## Ta2NbWS8 (space group P2/m)
PET-MAD-S 1.6 (machine-learned potential) results
average volume per atom: 19.0 Å3/atom

## orthorhombic Cd₃SeTe₂ (space group Imm2)
PBEsol results
average volume per atom: 31.8 Å3/atom

## monoclinic CdHg₂S₃ (space group Cm), biaxial ε∥ = -3%, (100) plane
PBEsol+D3(BJ) results
average volume per atom: 23.5 Å3/atom

## orthorhombic TiSiO₄ (titanium orthosilicate) (space group Cmmm), biaxial ε∥ = -1%, (001) plane
PBEsol results
average volume per atom: 9.1 Å3/atom

## cubic ordered Ba₀.₇₅Ca₀.₂₅ (space group Fm3̄m)
PET-OMAD-S (machine-learned potential) results
average volume per atom: 52.9 Å3/atom

## tetragonal ordered In₀.₅Ga₀.₅O (space group P4mm)
r2SCAN+rVV10 results
average volume per atom: 15.6 Å3/atom

## monoclinic CSi₂ (space group C2/m)
CHGNet 0.3.0 (machine-learned potential) results
average volume per atom: 13.3 Å3/atom

## Ti4TaGa4Al (space group C2/m), -1% uniaxial strain along [001]
SevenNet-l3i5 (machine-learned potential) results
average volume per atom: 16.0 Å3/atom